crystal & space group & case & method & CIE 1976 a,b chroma & solar absorptance α$_s$ (flat surface) [%] & T$_{vis}$ (daylight, 10 nm thick film) [%] & energy width of the hyperbolic regime [eV] & reflectivity difference ΔR between polarisations at λ = 200 nm [points] \\
\hline
hexagonal ThAl$_2$ & P6$_3$/mmc, hexagonal & wavelength: 200, thickness: 10 & DFT (r2SCAN) & 0.00 & 29 & 12 & 0.00 & 6 \\